DFT results

- In-Ga-Zn oxide (amorphous, 3:2:1 metal atomic ratio), Ga atom (bonded to 4 O; 3.34 Å from the defect) at an O vacancy with one H 6.8 Å away (charge +1; as H on metal; the missing O was bonded to 2 In, 1 Ga and 1 Zn; the metals nearest to the vacant site are Zn at 1.9 Å, In at 1.9 Å, Ga at 2.3 Å, In at 2.5 Å and In at 3.4 Å): HSE06 on r2SCAN geometries (remark: such values missed their lab check; a learned potential made the glass; includes a lasting rearrangement of the glass) ⁷¹Ga C_Q 19.6 MHz
- amorphous In-Ga oxide (In:Ga = 1:5), Ga atom (bonded to 4 O; to 5 O without the defect; 3.41 Å from the defect) at interstitial H (charge +1; as a hydroxyl; nearest metals Ga at 2.4 Å, Ga at 2.6 Å, Ga at 2.9 Å, Ga at 2.9 Å and In at 3.1 Å): LAK on r2SCAN geometries (remark: such values missed their lab check; a learned potential made the glass; includes a lasting rearrangement of the glass) ⁷¹Ga C_Q -19.8 MHz
- amorphous In-Ga-Zn oxide (In:Ga:Zn = 1:4:1), Ga atom (bonded to 5 O; 3.23 Å from the defect) at an O vacancy holding one H (charge +1; as H on metal; the missing O was bonded to 1 In, 1 Ga and 1 Zn; nearest metals Ga at 2.1 Å, Zn at 2.1 Å, In at 2.7 Å, Ga at 2.7 Å and Zn at 3.1 Å): HSE06 on r2SCAN geometries (remark: such values missed their lab check; a learned potential made the glass) ⁷¹Ga C_Q 20.9 MHz
- non-crystalline Ga-Zn oxide of metal composition Ga:Zn = 2:1, Ga atom (neighbours O at 1.83, 1.84 and 1.91 Å; H at 1.64 Å; nearest metal Zn at 3.16 Å; 1.64 Å from the defect) at interstitial H (charge -1; as H on metal; nearest metals Ga at 1.6 Å, Zn at 1.8 Å, Zn at 3.0 Å, Ga at 3.4 Å and Ga at 3.4 Å): HSE06 on r2SCAN geometries (remark: such values missed their lab check; a learned potential made the glass; usually not the lowest form at this charge) ⁷¹Ga C_Q 18.0 MHz, electric-field-gradient (EFG) asymmetry η 0.44
- non-crystalline Ga-Zn oxide of metal composition Ga:Zn = 1:1, Ga atom (bonded to 4 O; 2.84 Å from the defect) at an O vacancy holding one H (charge +1; as H on metal; the missing O was bonded to 1 Ga and 2 Zn; nearest metals Zn at 1.6 Å, Zn at 1.9 Å, Ga at 2.8 Å, Ga at 3.2 Å and Ga at 3.4 Å): LAK on r2SCAN geometries (remark: such values missed their lab check; a learned potential made the glass; includes a lasting rearrangement of the glass) ⁷¹Ga C_Q -18.4 MHz
- In-Ga-Zn oxide (amorphous, 2:3:1 metal atomic ratio), Ga atom (bonded to 4 O at 1.79 to 1.88 Å), quenched structure 7, no defects: r2SCAN with semicore states (remark: such values missed their lab check; a learned potential made the glass) ⁷¹Ga C_Q -18.6 MHz
- non-crystalline Ga-Zn oxide of metal composition Ga:Zn = 5:1, Ga atom (neighbours O at 1.85, 1.88, 1.90 and 1.94 Å; nearest metal Ga at 2.87 Å; 3.09 Å from the defect) at interstitial H (charge +1; as a hydroxyl; nearest metals Ga at 2.4 Å, Zn at 2.5 Å, Ga at 3.0 Å, Ga at 3.1 Å and Ga at 3.2 Å): HSE06 on r2SCAN geometries (remark: such values missed their lab check; a learned potential made the glass) ⁷¹Ga C_Q 33.8 MHz, electric-field-gradient (EFG) asymmetry η 0.14
- amorphous In-Ga oxide (In:Ga = 2:1), Ga atom (bonded to 4 O; 3.44 Å from the defect) at an O vacancy with one H 2.6 Å away (charge -1; as H on metal; the missing O was bonded to 2 In and 1 Ga; the metals nearest to the vacant site are In at 1.4 Å, In at 1.9 Å, Ga at 2.2 Å, In at 3.4 Å and In at 3.4 Å): LAK on r2SCAN geometries (remark: such values missed their lab check; a learned potential made the glass; metals trap two of the electrons, and in HSE06 such forms are almost never as stable as charge +1) ⁷¹Ga C_Q -14.0 MHz
- amorphous In-Ga oxide (In:Ga = 1:2), Ga atom (bonded to 4 O; 2.43 Å from the defect) at interstitial H (charge -1; as a hydroxyl; nearest metals Ga at 2.4 Å, Ga at 2.5 Å, Ga at 2.7 Å, Ga at 2.8 Å and In at 3.2 Å): LAK on r2SCAN geometries (remark: such values missed their lab check; a learned potential made the glass; it may ionize in a larger cell; metals trap two of the electrons, and in HSE06 such forms are almost never as stable as charge +1) ⁷¹Ga C_Q 19.6 MHz
- amorphous In-Ga oxide (In:Ga = 1:1), Ga atom (bonded to 4 O at 1.86 to 1.96 Å), defect-free, quenched sample 8: LAK on r2SCAN geometries (remark: such values missed their lab check; a learned potential made the glass) ⁷¹Ga C_Q 19.6 MHz
- amorphous Ga-Zn oxide (Ga:Zn = 1:2), Ga atom (bonded to 4 O; 3.78 Å from the defect) at an O vacancy holding one H (charge +1; as H on metal; the missing O was bonded to 1 Ga and 3 Zn; nearest metals Ga at 1.8 Å, Zn at 2.3 Å, Zn at 2.4 Å, Zn at 2.5 Å and Zn at 3.6 Å): HSE06 on r2SCAN geometries (remark: such values missed their lab check; a learned potential made the glass) ⁷¹Ga C_Q -17.8 MHz
- In-Ga-Zn oxide (amorphous, 2:1:3 metal atomic ratio), Ga atom (bonded to 4 O at 1.83 to 1.91 Å), quenched structure 3, no defects: r2SCAN with semicore states (remark: such values missed their lab check; a learned potential made the glass) ⁷¹Ga C_Q 12.1 MHz
- amorphous Ga2O3, Ga atom (bonded to 5 O; 3.57 Å from the defect) at an O vacancy holding one H (charge +1; as H on metal; the missing O was bonded to 3 Ga; nearest metals Ga at 1.6 Å, Ga at 2.8 Å, Ga at 3.0 Å, Ga at 3.1 Å and Ga at 3.3 Å): LAK on r2SCAN geometries (remark: such values missed their lab check; a learned potential made the glass) ⁷¹Ga C_Q 10.9 MHz
- In-Ga-Zn oxide (amorphous, 3:1:1 metal atomic ratio), Ga atom (bonded to 4 O at 1.83 to 1.85 Å), quenched structure 5, no defects: r2SCAN with semicore states (remark: such values missed their lab check; a learned potential made the glass) ⁷¹Ga C_Q -8.1 MHz
- amorphous InGaZnO4 (cooled at 3 K/ps), Ga atom (bonded to 4 O; 3.11 Å from the defect) at interstitial H (charge -1; as H on metal; nearest metals In at 1.8 Å, Zn at 2.5 Å, Ga at 2.9 Å, In at 3.1 Å and Ga at 3.1 Å): HSE06 on r2SCAN geometries (remark: such values missed their lab check; a learned potential made the glass; usually not the lowest form at this charge; includes a lasting rearrangement of the glass; the sign means little, as η is near 1) ⁷¹Ga C_Q -13.8 MHz
- In-Ga-Zn oxide (amorphous, 1:3:2 metal atomic ratio), Ga atom (bonded to 4 O; 3.73 Å from the defect) at an O vacancy (charge 0; the missing O was bonded to 2 Ga and 1 Zn; nearest metals Ga at 1.5 Å, Ga at 1.5 Å, Zn at 2.0 Å, Ga at 2.9 Å and Zn at 3.5 Å): HSE06 on r2SCAN geometries (remark: such values missed their lab check; a learned potential made the glass) ⁷¹Ga C_Q 8.3 MHz
- In-Ga-Zn oxide (amorphous, 1:3:6 metal atomic ratio), Ga atom (bonded to 5 O; to 4 O without the defect; 3.46 Å from the defect) at interstitial H (charge -1; as H on metal; nearest metals Zn at 1.7 Å, Zn at 1.9 Å, Zn at 2.0 Å, Zn at 3.1 Å and Zn at 3.4 Å): LAK on r2SCAN geometries (remark: such values missed their lab check; a learned potential made the glass; usually not the lowest form at this charge; includes a lasting rearrangement of the glass) ⁷¹Ga C_Q -14.3 MHz
- amorphous Ga-Zn oxide (Ga:Zn = 1:5), Ga atom (bonded to 4 O; 2.79 Å from the defect) at an O vacancy holding two H (charge 0; as two H on metals; the missing O was bonded to 2 Ga and 1 Zn; nearest metals Ga at 1.8 Å, Zn at 2.0 Å, Ga at 2.8 Å, Zn at 3.2 Å and Zn at 3.3 Å): HSE06 on r2SCAN geometries (remark: such values missed their lab check; a learned potential made the glass; includes a lasting rearrangement of the glass) ⁷¹Ga C_Q 22.4 MHz
- In-Ga-Zn oxide (amorphous, 1:1:2 metal atomic ratio), Ga atom (bonded to 4 O; 3.04 Å from the defect) at an O vacancy holding one H (charge -1; as H on metal; the missing O was bonded to 1 Ga and 2 Zn; nearest metals Zn at 1.6 Å, Ga at 1.7 Å, Zn at 2.1 Å, Zn at 3.2 Å and Ga at 3.3 Å): HSE06 on r2SCAN geometries (remark: such values missed their lab check; a learned potential made the glass; it may ionize in a larger cell; metals trap two of the electrons, and in HSE06 such forms are almost never as stable as charge +1) ⁷¹Ga C_Q -16.8 MHz